{"compound": "oxygen-vacancy–fluorine complex near the interface of o-Hf0.5Zr0.5O2(100) grown on a-SiO2", "system": "5.7 Å into the amorphous SiO2 from interface 1", "method": "HSE06", "remark": "one site in one model; includes a wider rearrangement of the stack; not checked against measurements", "binding energy (positive if bound) relative to interstitial F 5.9 Å into the amorphous SiO2 (Fermi level at the VBM of orthorhombic Hf0.5Zr0.5O2) [eV]": 2.87, "binding energy (positive if bound) relative to interstitial F 5.9 Å into the amorphous SiO2 (Fermi level at mid-gap of orthorhombic Hf0.5Zr0.5O2) [eV]": 2.87}